DFT results

| Compound | Symmetry | Case | Method | Remark | Result |
|---|---|---|---|---|---|
| WCr8 | I4/mmm | - | DFT-r2SCAN | - | volume per atom 12 Å³ per atom |
| tetragonal DyBiV2O8 | I-4m2, No. 119 | - | SevenNet-0 (machine-learned potential) | - | G_Hill 36.46 GPa; E_Hill 99.49 GPa; highest zone-center phonon frequency of the computed cell 844.4 cm⁻¹; formation energy referenced to the I41/amd phases of DyVO4 and BiVO4 5.712 meV per atom; isotropic Poisson ratio (VRH) 0.364; vL (polycrystal) 5.425 km s⁻¹ |
| hexagonal Mn4AlC2As(11-20) slab | P-6m2, No. 187 | 7.3 Å slab | DFT-HSE06 | doubtful: it includes the strain energy of another functional's geometry | surface formation energy 1.4 J m-2 |
| orthorhombic IrSi(1 1 0) slab | - | 8.4 Å slab | SOGGA | doubtful: it includes the strain energy of another functional's geometry | surface formation energy 2.5 J m-2 |
| tetragonal Nb3B2 | P4/mbm, No. 127 | Au-on-Nb substitution (6-fold site), 1-in-18 replacement | DFT-HSE06 | - | substitution energy E_sub 4.3 eV |
| SnBiSbTe4 | - | Ge-on-Bi substitution in a sheet, 1-in-4 replacement | DFT-PBEsol | - | workfunction 5.1 eV |
| hexagonal WMo2SnS8 | P-6m2, No. 187 | Se-on-S substitution (site 1 of 4), 1-in-24 replacement | rVV10 | - | substitution energy E_sub 0.5 eV |
| tetragonal GaBP2 | P-4m2, No. 115 | - | DFT-r2SCAN | - | unit-cell parameter a 3.488 Å; cell parameter along the c axis 5.144 Å |
| rhombohedral SrIrRh2Ga4 | R-3m, No. 166 | - | PBEsol+DMFT | - | largest local d moment surviving at long times in the paramagnet 0.048 Bohr magnetons; highest instantaneous on-site magnetic moment of the d electrons 1.159 Bohr magnetons |
| triclinic Cu2HgBr3I | P1, No. 1 | neutral Cu vacancy (site 1 of 2), pure-element reservoirs, 35-atom supercell | r2SCAN+SOC | doubtful: it includes the strain energy of another functional's geometry | defect formation energy 0.0 eV |
| monoclinic ordered Co3Al1.5Ga2.5 | Pm, No. 6 | - | r2SCAN+rVV10 | - | density of states within about 0.4 eV of the Fermi energy 0.684 states/eV per atom |
| Ta4PtNi | - | (101) film, about 8 Å thick, with Pd for the outermost Ni | DFT (LDA) | - | density of states within about 0.2 eV of the Fermi energy 1.021 states/eV per atom |